Calculated properties

Compound	Space group	Case	Functional	Remark	Activation energy of diffusion, formation plus migration (along c, stoichiometric crystal at 300 °C) [eV]
tetragonal tungsten disilicide	I4/mmm, #139	substitutional W on the Si sublattice paired with a single Si vacancy	DFT-PBEsol	the same calculation in r2SCAN missed its lab check on diffusion in compounds; a lower path may exist; may not be converged with the cell's size	8.31